Calculated properties

formula, case, theory, remark, result
bare Cu(111), "reaction Ru(tmm)(CO)3 → Ru(tmm)(CO)2* + CO* (Ru(tmm)(CO)3 = tricarbonyl(trimethylenemethane)ruthenium) at a full inhibitor layer of 1,3-dimethylimidazol-2-ylidene (bound by IMe → C5H7N2* + ½ H2; 3.4 per nm²), 1.48 nm² cell, gas at 10 Pa", transition-state theory on rev-vdW-DF2//r2SCAN+rVV10, not checked against measurements; an unconfirmed saddle; with estimated vibrations, "Arrhenius activation energy of the reaction from the adsorbed state at 250 °C 1.65 eV; log10 of the surface reaction rate constant relative to the adsorbed state, k in s⁻¹, T = 250 °C -2.8; log10 of the backward rate constant (s⁻¹) at 250 °C -0.6; log10 of the probability of reaction per gas-surface collision at 250 °C -18.0"
bare W(110), "reaction Hf(NMe2)4 → C8H23HfN4* + H* (by C-H scission; Hf(NMe2)4 = tetrakis(dimethylamido)hafnium) at a full inhibitor layer of trimethoxy(phenyl)silane (bound by SiPh(OMe)3 → SiC9H13O3* + ½ H2; 1.3 per nm²), less one molecule per cell,, 1.48 nm² cell, gas at 10 Pa", transition-state theory on rev-vdW-DF2//r2SCAN+rVV10, not checked against measurements; with estimated vibrations, "Arrhenius activation energy of the reaction from the adsorbed state at 250 °C 0.35 eV; log10 of the surface reaction rate constant relative to the adsorbed state, k in s⁻¹, T = 250 °C 9.7; log10 of the backward rate constant (s⁻¹) at 250 °C -0.5; log10 of the probability of reaction per gas-surface collision at 250 °C 0.0"
amorphous SiO₂ surface with an OH density of 4.1 nm⁻², "reaction O-H* + HfCp(NMe2)3 → O-Hf(C5H5)(NMe2)2* + HNMe2 (HfCp(NMe2)3 = (cyclopentadienyl)tris(dimethylamido)hafnium) at a full inhibitor layer of pivalic acid (bound by tBuCOOH + OH* → C5H9O2* + H2O; 2.8 per nm²), less one molecule per cell,, 1.45 nm² cell, gas at 10 Pa", transition-state theory on ωB97M-V//r2SCAN+rVV10, not checked against measurements; an unconfirmed saddle; one patch of a glass that a learned potential made; the slab has a lower form; with estimated vibrations, "Arrhenius activation energy of the reaction from the adsorbed state at 250 °C 0.73 eV; log10 of the surface reaction rate constant relative to the adsorbed state, k in s⁻¹, T = 250 °C 3.5; log10 of the backward rate constant (s⁻¹) at 250 °C 11.1; log10 of the probability of reaction per gas-surface collision at 250 °C -5.7"
"amorphous Si₃N₄, surface groups: 4.3 NH₂/nm² + 4.3 NH/nm²", "reaction [C2H3O2]* + HfCp2Cl2 → Cl* + [C2H3O2]Hf(C5H5)2Cl (HfCp2Cl2 = dichlorobis(cyclopentadienyl)hafnium) at a full inhibitor layer of acetic acid (bound by AcOH + NH2* → C2H3O2* + NH3; 4.3 per nm²), 1.16 nm² cell, gas at 10 Pa", transition-state theory on rev-vdW-DF2//r2SCAN+rVV10, "not checked against measurements; from a constrained structure, not a true saddle; its edge-sharing tetrahedra may be unusually reactive; one patch of a glass that a learned potential made; the slab has a lower form; with estimated vibrations", "Arrhenius activation energy of the reaction from the adsorbed state at 250 °C 2.40 eV; log10 of the surface reaction rate constant relative to the adsorbed state, k in s⁻¹, T = 250 °C -11.8; log10 of the probability of reaction per gas-surface collision at 250 °C -23.0"